(101) surface of α-cristobalite SiO2 with 4.9 Q³ silanols/nm², band of the O-H stretch of hydrogen-bonded OH bonded to Si (one mode per cell) at the reacting site after the step Hf-O-H* + SiH3(NiPr2) → Hf-O-SiH3* + HNiPr2 (earlier: HfCl4 binds at O-H and loses Cl as HCl, then H2O replaces the grafted group's Cl with OH, releasing HCl (three times)), cell covering 1.6 square nanometres by r2SCAN+rVV10 (remark: such values missed their lab check in r2SCAN+rVV10; the product may have lower forms; rough for a hydrogen-bonded group) => 0→1 transition wavenumber (Morse oscillator estimate) 3144 1/cm
(10-10) face of beta-Si3N4 carrying 4.5 NH2 sites and 4.5 NH sites per nm², band of the symmetric N-H stretch of hydrogen-bonded NH2 bonded to Si (6 modes per cell), cell covering 1.3 square nanometres by r2SCAN+rVV10 (remark: such values missed their lab check in r2SCAN+rVV10; rough for a hydrogen-bonded group) => 0→1 transition wavenumber (Morse oscillator estimate) 3253 1/cm